With HSE06-D3(BJ)//r2SCAN+rVV10, we obtain for the reaction O-H* + MoCl5 → O-MoCl4* + HCl at a full inhibitor layer of butylsilane (bound by SiH3(nBu) + H* → SiC4H11* + H2; 2.7 per nm²), less one molecule per cell, on a-Al2O3 with an OH site density of 7.2 sites/nm² (1.11 nm² of surface per supercell) (remark: not checked against measurements; one patch of a glass that a learned potential made; the slab has a lower form) a transition-state energy relative to the separated reactants of -0.41 eV, an ETS − EIS, with the adsorbed state as initial state (IS) of 1.03 eV, a ΔE‡ shift of the TS level by the inhibitor (inhibited − uninhibited, best site on each) of 1.03 eV, a ΔEr for forming the adsorbed products from the non-interacting reactants of -0.95 eV and an energy of the separated products relative to the separated reactants of -0.91 eV.

With transition-state theory on rev-vdW-DF2//r2SCAN+rVV10, we obtain for the reaction [C5H7O2]* + Ru(EtCp)2 → EtCp* + [C5H7O2]Ru(EtCp)* (Ru(EtCp)2 = bis(ethylcyclopentadienyl)ruthenium) at a full inhibitor layer of acetylacetone (enol) (bound by Hacac + OH* → C5H7O2* + H2O; 2.8 per nm²) on Cu2O(100) with 5.6 bridging OH per nm² (a model of copper's native oxide) (1.43 nm² cell, gas at 10 Pa) (remark: not checked against measurements; from a constrained structure, not a true saddle; the constraint may raise the top; the product can fall back, so it assumes a further step that takes 1 s; with estimated vibrations) a log10 of the site-normalised net rate (s⁻¹) at 150 °C, parallel reactions not considered of -35.8, a log10 of the site-normalised net rate (s⁻¹) at 250 °C, parallel reactions not considered of -31.5 and a log10 of the site-normalised net rate (s⁻¹) at 350 °C, parallel reactions not considered of -28.6.

With HSE06-D3(BJ)//r2SCAN+rVV10, we obtain for the reaction Ga* + 3 F* + 2 Sn(acac)2(g) → GaF(acac)2(g) + 2 SnF(acac)(g) at the added Ga atom (originally bonded to 6 F) on GaF3(01-12) plus one GaF3 unit (periodic surface cell, 2.01 nm² in area) (remark: r2SCAN+rVV10 missed its lab check on which materials etch) an overall ΔE per removed atom of 0.97 eV.

Calculations on the gas-phase reaction IrF5 + SiH4 → IrHF4 + SiH3F with CCSD(T)//PBE0-D3(BJ) (remark: not checked against measurements; the reactants first form a complex; oxidative addition wasn't searched) yield an enthalpy of activation, ΔH‡, at T = 298 K for a single step, with separated reactants as the zero of enthalpy of -104.7 kJ mol⁻¹.

With HSE06 on r2SCAN geometries, we obtain for a Ga atom (bonded to 4 O at 1.80 to 1.91 Å) (the lower in coupling of 2 such) in amorphous In-Ga oxide (In:Ga = 1:1) (defect-free, quenched sample 1) (remark: such values missed their lab check; a learned potential made the glass) a NQCC C_Q for Ga-71 of -20.0 MHz.

Calculations on polar orthorhombic (Pca21) Hf0.5Zr0.5O2 with Mg on 3.12% of the cation sites and compensating vacancies on 1.56% of the O sites ((001) film at -2% biaxial strain, one quasi-random Zr16Hf15MgO63 cell, single domain, axis 1 the long one and 3 along the polarization as counted from fluorite) with r2SCAN meta-GGA (remark: not checked against measurements) yield a second-order elastic constant C44 of 88 GPa, a second-order elastic constant C55 of 92 GPa and a second-order elastic constant C66 of 136 GPa.

With RPBE on r2SCAN+rVV10 geometries, we obtain for one Ca atom on defect-free freestanding single-layer InSe (remark: not checked against measurements; may not be converged) an activation energy for penetration of the sheet from its lowest-energy site of 2.74 eV.

With rev-vdW-DF2, we obtain for H2O on the (111) surface of iridium a nearest-neighbour O_ads–Ir_surf distance of 2.28 Å and an adsorbate O–H bond length of 0.98 Å.

With HSE06 hybrid DFT, we obtain for interstitial F in zinc-blende SiGe [F-43m] (an ordered alloy, charge 0, spin 1/2, about Cs symmetry, nucleus: Ge with 4 Si at 2.38 to 2.41 Å, 3.27 Å from the atom with the most spin, mean of 2 alike) (remark: this charge is never the stable one; the isotropic part lacks core polarization) an a_iso(⁷³Ge) of -16.1 MHz and a ⁷³Ge anisotropic hf coupling A_aniso (A∥ = A_iso + 2A_aniso) of 0.29 MHz.

Calculations on C replacing S in wurtzite CdS [P6_3mc, no. 186] with HSE06 hybrid DFT yield a (+3/+2) charge transition level above the VBM of 0.43 eV, a (+3/+2) charge transition level below the CBM of 1.79 eV, a (+2/0) charge transition level above the VBM of 0.89 eV, a (+2/0) charge transition level below the CBM of 1.34 eV, an acceptor ionization energy (0/-1) of 1.18 eV and a (0/-1) charge transition level below the CBM of 1.05 eV.

With r2SCAN meta-GGA, we obtain for H trapped at a vacancy of Si in TiSi2 [Fddd, no. 70] (H coordinated by 1 Si and 2 Ti) an energy quantum of the softest of the three localised hydrogen vibrations with the host held fixed of 71 meV, an energy quantum of the second-highest of the three localised hydrogen vibrations with the host held fixed of 115 meV and a highest of the three localised-mode energies of hydrogen (frozen host) of 158 meV.

Calculations on HfB12 [Fm-3m, no. 225] (r2SCAN-optimized geometry) with HSE06 hybrid DFT yield a specific Sharvin conductance, (001) plane of 0.509 ×10¹⁵ S/m², a specific Sharvin conductance, (110) plane of 0.582 ×10¹⁵ S/m² and a specific Sharvin conductance, (111) plane of 0.602 ×10¹⁵ S/m².

With HSE06 hybrid DFT, we obtain for the nitrogen-on-oxygen substitutional defect in amorphous indium-gallium-zinc oxide (In:Ga:Zn molar ratio of 2:1:3) (O site, first coordination shell in the undefected structure: 2 Zn (1.88, 1.92 Å) + 1 In (2.04 Å)) (remark: a learned potential made the glass; not checked against measurements, and a related check on crystals missed; one site in one model; includes a lasting rearrangement of the glass) a (+1/-1) charge transition level above the VBM of 2.27 eV.

With harmonic transition-state theory on rev-vdW-DF2, we obtain for Br atom transfer from adsorbed SiBr2I to the Si-terminated (112) surface of tetragonal WSi2, leaving SiBrI* (remark: this method missed its lab check on barriers; the saddle is mainly another motion than the bond's breaking) a log₁₀ of the forward rate constant kf (s⁻¹) at 200 °C of 11.7, a log₁₀ of the forward rate constant kf (s⁻¹) at 300 °C of 11.8, a log₁₀ of the forward rate constant kf (s⁻¹) at 400 °C of 11.8 and a log10 kb (s⁻¹ per site, unit coverages) at 300 °C of 7.0.

With r2SCAN meta-GGA, we obtain for a N–vacancy defect pair (N(Si)–v(Si)) in 4H-SiC (in the most stable geometry along its diffusion pathway) (remark: the supercell may bias an open shell's anisotropy; not checked against measurements) an algebraically smallest eigenvalue of Pij, the elastic dipole tensor, in the -2 charge state with EF at the valence-band edge (positive if the crystal expands) of -21.0 eV, a P2 (principal elastic dipole components ordered P1 ≤ P2 ≤ P3, positive = expansive), q = -2, EF = E_VBM of -9.0 eV and a highest principal component of the elastic dipole tensor, P_max (charge state -2, Fermi level at the valence band maximum, positive for expansion of the host) of -6.5 eV.

With ωB97M-V//ωB97X-D3(BJ), we obtain for the gas-phase dissociation MoO2(NMe2)2⁻ → MoO2(NMe2) + NMe2⁻ (remark: not checked against measurements) a dissociation energy D_0 of 3.90 eV.